Formula, Space group, Case, Functional, Remark, Result
a-SiO2 with a surface OH coverage of 4.1 per nm², -, "tricarbonyl(trimethylenemethane)ruthenium adsorbed on a full inhibitor layer of pivalic acid (bound by tBuCOOH + OH* → C5H9O2* + H2O; 2.8 per nm²), less one molecule per cell,, slab cell with a surface area of 1.45 nm²", r2SCAN+rVV10, one patch of a glass that a learned potential made; the slab has a lower form, minimum H(molecule)–O(inhibitor) distance 2.37 angstrom; z-position of the precursor Ru relative to the top heavy atom of the undisturbed layer -0.7 angstrom; net Bader charge of the adsorbed molecule -0.01 e
monoclinic (P21/c) ZrO2 with N on 3.12% of the anion sites and compensating vacancies on 1.56% of the O sites, -, "clamped to the polar phase's (001) plane at +2% biaxial strain, in its own lowest orientation, Zr32O61N2 cell", PBEsol, not checked against measurements, "mean static dielectric constant at fixed strain 20.5; clamped static ε⊥ with the long axis and the twofold axis in-plane 22.7; average ion-clamped dielectric constant ε∞ 5.38; lowest principal low-frequency permittivity at constant strain, electronic plus ionic 17.7; intermediate principal static dielectric constant at constant strain 21.2; largest principal static dielectric constant at fixed strain 22.7"
gaseous SnCl(NH2), -, name: amidochlorotin, ωB97M-V//ωB97X-D3(BJ), -, proportion of Sn 5s character in the vertically ionised molecular orbital 34 %; proportion of Cl 3p character in the vertically ionised molecular orbital 27 %; proportion of Sn 5p character in the vertically ionised molecular orbital 24 %; proportion of N 2p character in the vertically ionised molecular orbital 9 %; rms radius of the hole orbital for vertical ionization 2.0 angstrom
NF3 adsorbed on the Ru(0001)(2×2)-O surface with O in hcp hollows at 1/4 ML, -, "coverage 0.99 per nm², reacted: split into NF (on Ru) and 2 × F (on Ru), 2 F-N bonds opened", vdW-DF2, not checked against measurements; other products may be lower, reactive adsorption energy from the gas (negative if exothermic) -5.08 eV
3C-SiC, F-43m, "Mn on C's site, charge +1, 2 unpaired electrons, Mn relaxed off the site, like an interstitial beside a vacancy, no free-carrier scattering", PBEsol (partly with r2SCAN force constants) + T-matrix and Boltzmann transport, "the same calculation in r2SCAN missed its lab check on dopants that give free carriers; the defect's scattering is probably a little low; leaves out scattering by the defect's spin or reorientation; may not be converged in the phonon mesh; from a small supercell, whose images affect the defect strongly", "kL (300 K, defect conc. 1e17 cm⁻³) 480 W m⁻¹ K⁻¹; kL (300 K, defect conc. 1e18 cm⁻³) 456 W m⁻¹ K⁻¹; κ_lat(300 K) at a defect concentration of 1×10¹⁹ cm⁻³ 341 W m⁻¹ K⁻¹; lattice thermal conductivity at room temperature for a defect concentration of 1 × 10²⁰ cm⁻³ 164 W m⁻¹ K⁻¹"
PtGe2, Pnnm, "r2SCAN structure, axes c < a < b", r2SCAN + Boltzmann transport with a constant relaxation time, this method missed its lab check on Hall coefficients for a constant mean free path, low-field Hall coefficient R0 for H ∥ a at T = 295 K 6.91 ×10⁻¹⁰ m³/C; ordinary low-field Hall coefficient RH for B ∥ b at 295 K (negative for electrons) 4.52 ×10⁻¹⁰ m³/C; low-field ordinary Hall coefficient RH at 295 K for B ∥ c 4.87 ×10⁻¹⁰ m³/C; directionally averaged low-field Hall coefficient R0 at T = 295 K 5.44 ×10⁻¹⁰ m³/C
the aqueous cleavage of the Si-H bond of Si(NH2)3-H (a cluster model of hydrogen-rich nitride or polysilazane) by water, -, "3 further explicit waters, in pure water, associative path", PBE0-D3(BJ)/SMD//B3LYP-D4, "this method missed its lab check; probably overstates the barrier, as another protonated group would leave first", maximum Gibbs energy rise from the reactants or any on- or off-path minimum to a later transition state at 25 °C 91.4 kJ/mol; per-bond log10 TST rate (rate in s⁻¹) in water alone at T = 25 °C -3.2
hybrid organosilica glass (SiCOH) with CH2 substituted for one in four bridging oxygens (simulation cell Si32C16O48H32), -, "reaction Si-O + HBr → Si-Br + H-O of one molecule with one Si-O bond, one representative site, d(Si–O) = 1.6 Å, ∠Si–O–Si = 158°, attacked Si bound to 4 O, leaving O to 2 Si", PBE0-D3(BJ) on r2SCAN+rVV10 geometries, the glass is a bond-switching model, "calculated band gap Eg at Γ of the pristine host (no molecule present) 7.13 eV; calculated band gap Eg of the simulation cell (Γ point, pre-reactive complex) 7.13 eV"